Calculations on Be4Ti2O7 [Cmc21] with r²SCAN yield a formation energy from the elements of -2.9 eV/atom.
With r²SCAN, we obtain for AgMgF5 [P-1] a formation energy from the elements of -2.3 eV/atom.
Calculations on SrNi2Si [R-3m] with r²SCAN yield a formation energy from the elements of -0.5 eV/atom.
Calculations on nitrogen trifluoride (NF3) [P-3] with r²SCAN+rVV10 yield a formation energy from the elements of -0.6 eV/atom.
Calculations on PbCuGe2O6 [P21/c] with r²SCAN+U yield a formation energy from the elements of -1.6 eV/atom.
Calculations on antimony(III) telluride (Sb2Te3) [R-3m] with HSE06+D3 yield a formation energy from the elements of -0.1 eV/atom. Measurements on it find a formation enthalpy of -57 kJ/mol, or -0.118 eV/atom (trigonal).
Calculations on TiZnAl6 [P4/mmm] with r²SCAN yield a formation energy from the elements of -0.1 eV/atom.
With PBEsol, we obtain for VIrB [Pnma] a formation energy from the elements of -0.5 eV/atom.
With r²SCAN, we obtain for SnBrF [Pna21] a formation energy from the elements of -1.6 eV/atom.
Calculations on Os2TaGa [Fm-3m] with r²SCAN+rVV10 yield a formation energy from the elements of -0.4 eV/atom.
With r²SCAN, we obtain for Pb2TiSnO6 [R3] a formation energy from the elements of -2.0 eV/atom.
With HSE06, we obtain for Y5ScN6 [C2/m] a formation energy from the elements of -1.8 eV/atom.